According to r2SCAN meta-GGA, the (100) surface of Cd4MnS4Se (I-4) (18.3 Å film) has a calculated Eg of 0.92 eV.